Simulation summary

We ran MACE-MPA-0 (machine-learned potential) on a neutral Ni-on-Pt antisite defect in tetragonal Co2PtNi (#139) (36-atom cell, from the pure elements) and found that its formation energy is 0.50 eV.